1. La3PtTe2 (space group I4/mmm, No. 139): TM average DOS within approximately ±0.2 eV of the Fermi level 0.963 states/eV per atom
2. PtSnTe (space group Pca21, No. 29), (100) face, 13.0 Å slab: BEEF-vdW average DOS within approximately ±0.2 eV of the Fermi level 0.409 states/eV per atom
3. Sc3RhAl3Si2 (space group P-62m, No. 189), (10-10) face, 5.7 Å slab: vdW-DF3-opt2 average DOS within approximately ±0.2 eV of the Fermi level 0.541 states/eV per atom
4. PtSeTe (space group P21/m, No. 11), (010) face, 9.8 Å slab: rev-vdW-DF2 (remark: doubtful) average DOS within approximately ±0.2 eV of the Fermi level 0.407 states/eV per atom
5. Y5RuIr4 (space group P4/mmm, No. 123): r2SCAN (remark: doubtful) average DOS within approximately ±0.2 eV of the Fermi level 0.477 states/eV per atom
6. Hf4NiGe4 (space group C2/m, No. 12), (110) face, 13.8 Å slab: BEEF-vdW average DOS within approximately ±0.2 eV of the Fermi level 0.617 states/eV per atom
7. ZrAuAl2 (space group Cmcm, No. 63), (010) face, 15.3 Å slab: PBEsol average DOS within approximately ±0.2 eV of the Fermi level 0.644 states/eV per atom
8. CaCu2As2 (space group P4/nmm), (100) surface, 4.1 Å film: r2SCAN average DOS within approximately ±0.2 eV of the Fermi level 0.465 states/eV per atom
9. Au2Zn2Al (space group Cmc21), (110) surface, 12.5 Å film: PBEsol average DOS within approximately ±0.2 eV of the Fermi level 0.258 states/eV per atom
10. Y5GeTe4 (space group I4/m), (001) surface, 12.0 Å film: HSEsol average DOS within approximately ±0.2 eV of the Fermi level 0.418 states/eV per atom
11. Ti3Ru3Ni2Al2 (space group Amm2, No. 38): HSEsol average DOS within approximately ±0.2 eV of the Fermi level 0.376 states/eV per atom
12. Hf3ZrC2N2 (space group C2/m, No. 12), (010) face, 6.5 Å slab: PBEsol average DOS within approximately ±0.2 eV of the Fermi level 0.525 states/eV per atom
13. Ru3Pt5 (space group P4/mmm), (110) surface, 5.8 Å film: LDA average DOS within approximately ±0.2 eV of the Fermi level 1.332 states/eV per atom
14. VB3 (space group R-3m), (11-20) surface, 7.3 Å film: PBEsol average DOS within approximately ±0.2 eV of the Fermi level 0.323 states/eV per atom
15. Sr2Cu3Al6 (space group P-62m, No. 189), (10-10) face, 20.1 Å slab: HSE06 (remark: doubtful) average DOS within approximately ±0.2 eV of the Fermi level 0.262 states/eV per atom
16. AgZnGa (space group P3m1), (11-20) surface, 8.8 Å film: LDA average DOS within approximately ±0.2 eV of the Fermi level 0.300 states/eV per atom
17. TaCu2Al (space group P4/mmm, No. 123), (110) face, 4.0 Å slab: r2SCAN+SOC (remark: doubtful) average DOS within approximately ±0.2 eV of the Fermi level 0.636 states/eV per atom
18. BaIn3Bi (space group I4mm, No. 107), (100) face, 7.3 Å slab: HISS (remark: doubtful: the cells may differ in a second way, such as a distortion that only some of them made, so their differences needn't come from the stated change) average DOS within approximately ±0.2 eV of the Fermi level 0.369 states/eV per atom
19. CrRu5 (space group Cm), (010) surface, 8.0 Å film: HSE06 average DOS within approximately ±0.2 eV of the Fermi level 0.766 states/eV per atom
20. B2 ScAg, (110) face, 9.6 Å slab: PBEsol average DOS within approximately ±0.2 eV of the Fermi level 1.094 states/eV per atom
21. AgCu4Zn5 (space group P4/mmm, No. 123): LDA average DOS within approximately ±0.2 eV of the Fermi level 0.252 states/eV per atom
22. LaPdGe2, slab cut parallel to the (001) plane, thickness t ≈ 9 Å: r2SCAN-L average DOS within approximately ±0.2 eV of the Fermi level 0.476 states/eV per atom
23. MgRu2Ge2 (space group I4/mmm, No. 139), (100) face, 4.2 Å slab: r2SCAN (remark: doubtful) average DOS within approximately ±0.2 eV of the Fermi level 1.058 states/eV per atom
24. BaPd2Ga (space group P63/mmc, No. 194): PBEsol average DOS within approximately ±0.2 eV of the Fermi level 0.485 states/eV per atom, GH 20.76 GPa, aggregate Young's modulus Y (VRH) 55.82 GPa, elastic stiffness coefficient c11 112.5 GPa, elastic stiffness coefficient c12 59.17 GPa, elastic stiffness coefficient c13 32.33 GPa